Simulation summary

Within r²SCAN shifted to the HSE06 gap, Np₂PON [P3m1] is found to have a refractive index in the long-wavelength limit of 3.63, an optical dielectric constant of 13.2, a n at 589 nm of 4.13, a long-wavelength birefringence of 0.099, a birefringence value (Δn) at λ = 589 nm of 0.022 and a direct absorption onset at α = 1 μm⁻¹ of 1.52 eV.
TbZn₃As₃ [P6₃/mmc] was studied in r²SCAN shifted to the HSE06 gap, where its refractive index in the long-wavelength limit equals 3.52, its optical dielectric constant equals 12.4, its n at 589 nm equals 4.60, its long-wavelength birefringence equals 0.019, its birefringence value (Δn) at λ = 589 nm equals 0.617 and its direct absorption onset at α = 1 μm⁻¹ equals 1.74 eV.
C₁₅H₁₀O₃ [Cc] was studied in r²SCAN+rVV10 shifted to the HSE06 gap, where its refractive index in the long-wavelength limit equals 1.93, its optical dielectric constant equals 3.73, its n at 589 nm equals 2.06, its long-wavelength birefringence equals 0.478, its birefringence value (Δn) at λ = 589 nm equals 0.586 and its Abbe number equals 7.5.
Within r²SCAN shifted to the HSE06 gap, PbGaNpO₅ [C2/c] is found to have a refractive index in the long-wavelength limit of 2.06, an optical dielectric constant of 4.23, a n at 589 nm of 2.11, a long-wavelength birefringence of 0.073, a birefringence value (Δn) at λ = 589 nm of 0.081 and an Abbe number of 22.